We ran HSE06 hybrid DFT on Pb2SeTe (space group P2/m) and found that its lattice constant a is 7.769 Å, its unit cell dimension b is 4.485 Å, its c is 11.00 Å, its ρ is 8.071 g/cc, its average nearest-neighbor distance ⟨dNN⟩ is 3.139 Å and its conventional-cell β is 90.09 deg.
When the (010) surface of BaO3 (space group Aea2) (3.6 Å film) is calculated with HSE06 hybrid DFT, the calculated band-gap energy is 3.77 eV.
When B substituting for N (4-fold site) in Hf4N5 (space group I4/m) (1 in 20) is calculated with PET-OMat-S (machine-learned potential), the substitution energy E_sub is 4.08 eV.
When BaSr3In4P4 (space group I4mm) is calculated with PET-MAD-S 1.6 (machine-learned potential), the polycrystalline shear modulus in the Voigt-Reuss-Hill approximation is 21.58 GPa, the VRH-averaged elastic modulus E is 54.03 GPa, the highest Gamma-point phonon wavenumber of the calculated cell is 329.4 cm-1, the energy relative to the composition-weighted average of SrInP and BaInP in their P4/nmm forms is 12.55 meV/atom, the Poisson's ratio (Hill) is 0.252 and the isotropic aggregate VP is 3.804 km/s.
We ran r2SCAN meta-GGA on FeAl5Cd (space group Ama2) and found that its optical reflectivity at a wavelength of 589 nm is 61.64 %, its index of refraction n for 589 nm light is 4.773, its extinction coefficient κ (λ = 589 nm) is 4.055, its index of refraction n for 193 nm light is 0.543 and its extinction coefficient κ (λ = 193 nm) is 2.475.
When a neutral Al vacancy in Mn4AlSnC2 (space group P-6m2) (32-atom cell) is calculated with PBEsol+DMFT (remark: not the ground state), the max. long-lived d moment (PM state) is 1.916 μB and the largest instantaneous d-shell moment m_inst is 2.620 μB.
When a v_{Sc}⁰ center in Sc2InAlN4 (space group P4/mmm) (32-atom cell, from the pure elements) is calculated with SevenNet-l3i5 (machine-learned potential), the formation energy is 7.43 eV.
We ran DFT (PBEsol) on a Lu_{Ag} center in chalcopyrite AgAlTe2 (1 in 10) (remark: doubtful) and found that its total magnetic moment per cell is 0.752 μB and its largest local magnetic moment (spin contribution) is 0.196 μB.